First-principles data

Compound, Space group, Case, Functional, Remark, RPA reaction energy for release of solid Zn [eV per Zn atom]
InAuZn2O4, R3m, reaction: release_Zn, "the RPA on a reaction (on r2SCAN's orbitals, with some energies from r2SCAN)", with the correction of another form of a product, 3.23
Rh4Zn3Ge, Im-3m, reaction: release_Zn, the RPA on a reaction (on r2SCAN's orbitals), -, 0.95
Zn5Rh6Hf, Cmmm, -, the RPA on a reaction (on r2SCAN's orbitals), -, 0.88